AM05 predicts that a (001)-oriented ZnVO3 surface (space group Pnma) (d_slab = 10.1 Å) has a work function of 4.35 eV. r2SCAN predicts that a (100)-oriented Fe7Co surface (space group I4/mmm) (d_slab = 4.0 Å) has a work function of 4.85 eV. r2SCAN predicts that the (11-20) surface of Au2InSn (space group R3m) (4.0 Å film) has a work function of 4.36 eV. r2SCAN predicts that a (101) slab of Sc3PdGa2 (approximately 9 Å thick, {310} in cubic notation, with aluminum replacing the outermost gallium) has a work function of 3.51 eV. PBEsol gives a (110) slab of Ti5In4 (about 7 Å thick, with aluminum in place of the outermost indium) a work function of 4.34 eV. PBEsol predicts that a (0001)-oriented Cu5Al2 surface (space group R-3m) (d_slab = 14.3 Å) has a work function of 4.97 eV. rev-vdW-DF2 predicts that a (010)-oriented PtPdTeSe3 surface (space group Pc) (d_slab = 18.0 Å) has a work function of 4.79 eV. r2SCAN predicts that a (100)-oriented Ti2Al5 surface (space group C2/m) (d_slab = 17.0 Å) has a work function of 3.69 eV. HSE06 gives a (110) slab of Sr2Cu (about 8 Å thick, with palladium in place of the outermost copper) a work function of 2.62 eV. PBEsol gives a (010)-oriented AgIn5 surface (space group Cmmm) (d_slab = 13.1 Å) a work function of 4.22 eV. r²SCAN+D3(BJ) predicts that a two-dimensional (2D) nanosheet of CuCN2 (space group Cmcm) (1 monolayer) has a work function of 5.12 eV. r2SCAN gives the (100) surface of IrAsTe (space group Pmn21) (13.8 Å film) a work function of 4.93 eV. r²SCAN+D3(BJ) gives a (001)-oriented Au6Sn2Bi surface (space group C2/c) (d_slab = 7.0 Å) a work function of 4.34 eV. HISS gives a sheet of Nb2Se3 (space group P3m1) (1 layer) (remark: doubtful) a work function of 5.44 eV. HSE06 gives a bismuth-for-zirconium substitution in a sheet of HfZrS2Se2 (25% Bi substitution) a work function of 6.77 eV. BEEF-vdW gives a (110)-oriented ScNiAl4 surface (space group P21/m) (d_slab = 11.4 Å) a work function of 4.26 eV. r²SCAN+rVV10 predicts that a (001)-oriented Ta2Cr surface (space group I4/mmm) (d_slab = 9.7 Å) has a work function of 4.29 eV. LDA predicts that a (100)-oriented Sc2Se surface (space group Pnma) (d_slab = 14.4 Å) has a work function of 3.66 eV. r²SCAN+rVV10 gives the (11-20) surface of CaLaNi4Ge2 (space group P-6m2) (10.2 Å film) a work function of 3.66 eV. PBEsol gives a (100)-oriented Fe7Si surface (space group I4/mmm) (d_slab = 5.9 Å) a work function of 4.99 eV. vdW-DF-C09 gives a (110)-oriented Rh5Cu surface (space group C2/m) (d_slab = 10.2 Å) a work function of 4.59 eV. r2SCAN gives a (001)-oriented Ru2Ni surface (space group Cmcm) (d_slab = 10.5 Å) a work function of 5.10 eV. HSE06 gives a (10-11)-oriented Co2ZnSn4 surface (space group R-3m) (d_slab = 3.6 Å) a work function of 4.31 eV. r²SCAN+SOC predicts that a (0001)-oriented Ta3W surface (space group R-3m) (d_slab = 4.7 Å) has a work function of 3.66 eV. TM gives a (001) slab of Ta4Mo (slab thickness ca. 8 Å, Miller indices {100} referred to the underlying cubic lattice) a work function of 4.08 eV. BEEF-vdW gives the (10-10) surface of Mg3Ag2Ga4Al2 (space group P-3m1) (7.6 Å film) a work function of 4.41 eV. r²SCAN+SOC predicts that a (0001)-oriented Au2Ga2Sn surface (space group P63/mmc) (d_slab = 19.1 Å) has a work function of 4.18 eV. rev-vdW-DF2 gives a (100)-oriented Mg4ScSe5 surface (space group I4/mmm) (d_slab = 7.7 Å) (remark: doubtful) a work function of 3.74 eV. PBEsol gives the (100) surface of Zr3SnN (space group Cmcm) (6.9 Å film) a work function of 3.40 eV. PBEsol gives a (010)-oriented Ti2VSi3 surface (space group Amm2) (d_slab = 5.6 Å) a work function of 4.58 eV. r2SCAN gives a (11-20)-oriented HfCuZn surface (space group P-6m2) (d_slab = 12.8 Å) a work function of 4.52 eV. LDA predicts that a (010)-oriented TiNi2CuAl2 surface (space group Amm2) (d_slab = 8.5 Å) has a work function of 4.58 eV.